First-principles data

hcp Re [P63/mmc] | RPBE + Boltzmann transport (remark: the phonons aren't converged; the lattice has imaginary phonons at 295 K in one or more functionals) | electrical resistivity due to phonon scattering at 673 K, current along a: 40.4 μΩ cm | c-axis phonon-limited resistivity at 673 K: 28.1 μΩ cm | phonon-limited electrical resistivity at 673 K, averaged over directions: 35.3 μΩ cm
tetragonal HfNi2Si2 [I4/mmm, #139] | RPBE + Boltzmann transport (remark: the same calculation in r2SCAN missed its lab check) | electrical resistivity due to phonon scattering at 673 K, current along a: 40.6 μΩ cm | c-axis phonon-limited resistivity at 673 K: 21.9 μΩ cm | phonon-limited electrical resistivity at 673 K, averaged over directions: 31.6 μΩ cm
AlB2-type scandium diboride | RPBE + Boltzmann transport (remark: the same calculation in r2SCAN missed its lab check) | electrical resistivity due to phonon scattering at 673 K, current along a: 26.1 μΩ cm | c-axis phonon-limited resistivity at 673 K: 30.2 μΩ cm | phonon-limited electrical resistivity at 673 K, averaged over directions: 27.3 μΩ cm
9R lithium | RPBE + Boltzmann transport | electrical resistivity due to phonon scattering at 673 K, current along a: 22.4 μΩ cm | c-axis phonon-limited resistivity at 673 K: 21.4 μΩ cm | phonon-limited electrical resistivity at 673 K, averaged over directions: 22.0 μΩ cm
LuNi2Si2 [I4/mmm] | PBEsol + Boltzmann transport (remark: the same calculation in r2SCAN missed its lab check) | electrical resistivity due to phonon scattering at 673 K, current along a: 44.3 μΩ cm | c-axis phonon-limited resistivity at 673 K: 25.2 μΩ cm | phonon-limited electrical resistivity at 673 K, averaged over directions: 35.4 μΩ cm
CrB-type ZrAl [Cmcm, #63] | r2SCAN+SOC + Boltzmann transport (remark: the same calculation in r2SCAN missed its lab check) | electrical resistivity due to phonon scattering at 673 K, current along a: 40.9 μΩ cm | phonon-limited electrical resistivity along b at 673 K: 109 μΩ cm | c-axis phonon-limited resistivity at 673 K: 95.2 μΩ cm | phonon-limited electrical resistivity at 673 K, averaged over directions: 68.0 μΩ cm
α-molybdenum disilicide | r2SCAN+SOC + Boltzmann transport (remark: the same calculation in r2SCAN missed its lab check) | electrical resistivity due to phonon scattering at 673 K, current along a: 49.3 μΩ cm | c-axis phonon-limited resistivity at 673 K: 31.9 μΩ cm | phonon-limited electrical resistivity at 673 K, averaged over directions: 41.7 μΩ cm
C14 ScRu2 | PBEsol + Boltzmann transport (remark: the same calculation in r2SCAN missed its lab check; the mean free path is too short for Boltzmann transport to be reliable) | electrical resistivity due to phonon scattering at 673 K, current along a: 159 μΩ cm | c-axis phonon-limited resistivity at 673 K: 94.7 μΩ cm | phonon-limited electrical resistivity at 673 K, averaged over directions: 130 μΩ cm
trigonal Ni2Ga3 [P-3m1, #164] | PBEsol + Boltzmann transport (remark: the same calculation in r2SCAN missed its lab check) | electrical resistivity due to phonon scattering at 673 K, current along a: 15.0 μΩ cm | c-axis phonon-limited resistivity at 673 K: 21.7 μΩ cm | phonon-limited electrical resistivity at 673 K, averaged over directions: 16.7 μΩ cm
tetragonal SrAg2Ge2 [I4/mmm, #139] | RPBE + Boltzmann transport (remark: the same calculation in r2SCAN missed its lab check) | electrical resistivity due to phonon scattering at 673 K, current along a: 46.8 μΩ cm | c-axis phonon-limited resistivity at 673 K: 21.8 μΩ cm | phonon-limited electrical resistivity at 673 K, averaged over directions: 33.8 μΩ cm
hexagonal Al5W [P6322, #182] | r2SCAN+SOC + Boltzmann transport (remark: the same calculation in r2SCAN missed its lab check) | electrical resistivity due to phonon scattering at 673 K, current along a: 24.0 μΩ cm | c-axis phonon-limited resistivity at 673 K: 37.2 μΩ cm | phonon-limited electrical resistivity at 673 K, averaged over directions: 27.2 μΩ cm
MgAu2Ga [P63/mmc] | r2SCAN + Boltzmann transport (remark: this method missed its lab check) | electrical resistivity due to phonon scattering at 673 K, current along a: 15.5 μΩ cm | c-axis phonon-limited resistivity at 673 K: 45.2 μΩ cm | phonon-limited electrical resistivity at 673 K, averaged over directions: 19.9 μΩ cm
Ti2AlN [P63/mmc] | RPBE + Boltzmann transport (remark: the same calculation in r2SCAN missed its lab check) | electrical resistivity due to phonon scattering at 673 K, current along a: 48.2 μΩ cm | c-axis phonon-limited resistivity at 673 K: 67.8 μΩ cm | phonon-limited electrical resistivity at 673 K, averaged over directions: 53.3 μΩ cm
orthorhombic MgNiGe [Pnma, #62] | PBEsol + Boltzmann transport (remark: the same calculation in r2SCAN missed its lab check) | electrical resistivity due to phonon scattering at 673 K, current along a: 69.5 μΩ cm | phonon-limited electrical resistivity along b at 673 K: 29.6 μΩ cm | c-axis phonon-limited resistivity at 673 K: 39.2 μΩ cm | phonon-limited electrical resistivity at 673 K, averaged over directions: 40.7 μΩ cm
hexagonal CaCu5 [P6/mmm, #191] | r2SCAN + Boltzmann transport (remark: this method missed its lab check) | electrical resistivity due to phonon scattering at 673 K, current along a: 17.2 μΩ cm | c-axis phonon-limited resistivity at 673 K: 9.04 μΩ cm | phonon-limited electrical resistivity at 673 K, averaged over directions: 13.2 μΩ cm
tetragonal WSi2 [I4/mmm] | RPBE + Boltzmann transport (remark: the same calculation in r2SCAN missed its lab check) | electrical resistivity due to phonon scattering at 673 K, current along a: 38.0 μΩ cm | c-axis phonon-limited resistivity at 673 K: 24.7 μΩ cm | phonon-limited electrical resistivity at 673 K, averaged over directions: 32.2 μΩ cm
YCo2Si2 [I4/mmm] | r2SCAN+SOC + Boltzmann transport (remark: the same calculation in r2SCAN missed its lab check) | electrical resistivity due to phonon scattering at 673 K, current along a: 42.7 μΩ cm | c-axis phonon-limited resistivity at 673 K: 20.5 μΩ cm | phonon-limited electrical resistivity at 673 K, averaged over directions: 31.4 μΩ cm
tetragonal ScCu2 [I4/mmm, #139] | RPBE + Boltzmann transport (remark: the same calculation in r2SCAN missed its lab check) | electrical resistivity due to phonon scattering at 673 K, current along a: 27.7 μΩ cm | c-axis phonon-limited resistivity at 673 K: 30.9 μΩ cm | phonon-limited electrical resistivity at 673 K, averaged over directions: 28.7 μΩ cm
rhombohedral LaNi2Si [R-3m, #166] | PBEsol + Boltzmann transport (remark: the same calculation in r2SCAN missed its lab check) | electrical resistivity due to phonon scattering at 673 K, current along a: 33.3 μΩ cm | c-axis phonon-limited resistivity at 673 K: 107 μΩ cm | phonon-limited electrical resistivity at 673 K, averaged over directions: 43.3 μΩ cm
orthorhombic YPd [Cmcm, #63] | PBEsol + Boltzmann transport (remark: the same calculation in r2SCAN missed its lab check) | electrical resistivity due to phonon scattering at 673 K, current along a: 33.6 μΩ cm | phonon-limited electrical resistivity along b at 673 K: 57.4 μΩ cm | c-axis phonon-limited resistivity at 673 K: 24.2 μΩ cm | phonon-limited electrical resistivity at 673 K, averaged over directions: 33.9 μΩ cm
tetragonal Mo3B2 [P4/mbm, #127] | PBEsol + Boltzmann transport (remark: the same calculation in r2SCAN missed its lab check) | electrical resistivity due to phonon scattering at 673 K, current along a: 45.0 μΩ cm | c-axis phonon-limited resistivity at 673 K: 72.7 μΩ cm | phonon-limited electrical resistivity at 673 K, averaged over directions: 51.5 μΩ cm
orthorhombic V2B3 [Cmcm, #63] | PBEsol + Boltzmann transport (remark: the same calculation in r2SCAN missed its lab check) | electrical resistivity due to phonon scattering at 673 K, current along a: 34.1 μΩ cm | phonon-limited electrical resistivity along b at 673 K: 41.5 μΩ cm | c-axis phonon-limited resistivity at 673 K: 26.4 μΩ cm | phonon-limited electrical resistivity at 673 K, averaged over directions: 32.9 μΩ cm
Hf2PbC [P63/mmc] | r2SCAN + Boltzmann transport (remark: this method missed its lab check) | electrical resistivity due to phonon scattering at 673 K, current along a: 29.6 μΩ cm | c-axis phonon-limited resistivity at 673 K: 121 μΩ cm | phonon-limited electrical resistivity at 673 K, averaged over directions: 39.6 μΩ cm
hexagonal PtPb | PBEsol + Boltzmann transport (remark: the same calculation in r2SCAN missed its lab check) | electrical resistivity due to phonon scattering at 673 K, current along a: 27.4 μΩ cm | c-axis phonon-limited resistivity at 673 K: 57.7 μΩ cm | phonon-limited electrical resistivity at 673 K, averaged over directions: 33.2 μΩ cm